1. ordered Hf0.5Zr0.5O2 (Pc, monoclinic), Si incorporated on the Hf sublattice adjacent to the O self-interstitial, polar orthorhombic phase, alternating Hf/Zr (001) layers, charge state +1, S = 1/2, approximately C1 symmetry: HSE (remark: this charge is never the stable one) spin population summed over all Hf atoms 0.01 electrons, spin population summed over all O atoms 1.00 electrons, spin population summed over all Si atoms -0.01 electrons, spin population summed over all Zr atoms 0.00 electrons
2. monoclinic HfO2, Mg incorporated on the Hf sublattice adjacent to W incorporated on the Hf sublattice, spin-1 center in the -2 charge state, symmetry close to C1: HSE spin population summed over all Hf atoms 0.07 electrons, spin population summed over all Mg atoms 0.00 electrons, spin population summed over all O atoms 0.43 electrons, spin population summed over all W atoms 1.50 electrons